Calculated properties

We ran r²SCAN on Tc$_3$P (space group I-42m) and found that its nearest neighbours (Tc–P) is 2.33 Å.
We ran r²SCAN on Li$_4$RhH$_5$ (space group I4/mmm) and found that its nearest neighbours (Rh–H) is 1.75 Å and its nearest neighbours (Li–H) is 1.88 Å.
When Ti$_3$N$_2$ (space group R-3c) is calculated with r²SCAN, the nearest neighbours (Ti–N) is 2.07 Å.
We ran r²SCAN on Bi$_{25}$O$_{35}$(AsO$_4$) (space group P1) and found that its nearest neighbours (As–O) is 1.70 Å and its nearest neighbours (Bi–O) is 2.08 Å.